Calculated properties

| crystal | system | method | remark | result |
|---|---|---|---|---|
| a-SiN:H with 20 at.% H (Si₄₄N₆₂H₂₆ model) | one triplet O2 molecule, most stable site in a single supercell, center 2.13 Å from the nearest unperturbed host atom, shortest guest–host distance d(O–H) = 2.15 Å | r2SCAN+rVV10 | not checked against measurements; the glass is a bond-switching model; the search can miss sites where the gas takes an electron or reacts | gas insertion energy E_ins (w.r.t. the free gas, negative for binding) 0.15 eV; vibrational zero-point contribution to the solution energy E_sol 0.04 eV |
| InGaZnO₄ quenched into the amorphous state at 3 K ps⁻¹ | O atom (bonded to 2 In and 1 Ga; 3.36 Å from the defect) at interstitial H (charge -1; as H on metal; nearest metals In at 1.8 Å, Ga at 1.9 Å, Ga at 2.5 Å, Ga at 2.8 Å and In at 3.8 Å) | r²SCAN | such values missed their lab check; a learned potential made the glass; usually not the lowest form at this charge; includes a lasting rearrangement of the glass | ¹⁷O QCC (C_Q) 5.31 MHz; EFG asymmetry parameter η 0.55 |
| reaction [Bi(NH₃)₂(H₂O)₆]³⁺ + NH₃ ⇌ [Bi(NH₃)₃(H₂O)₃]³⁺ + 3 H₂O in aqueous solution | - | ωB97M-V/SMD//B3LYP-D4 with 12 explicit outer waters | this method missed its lab check; the method's mean absolute error on like measurements is 1.8 log units | common logarithm of the equilibrium binding constant at 25 °C 0.5; standard free energy of reaction (ΔG°_r, 25 °C) -3.1 kJ/mol |
| AlBr + F⁻ channel of DEA to gaseous AlFBr | - | CCSD(T)//ωB97X-D3(BJ) | not checked against measurements | reaction threshold energy from thermochemistry at 0 K 1.31 eV |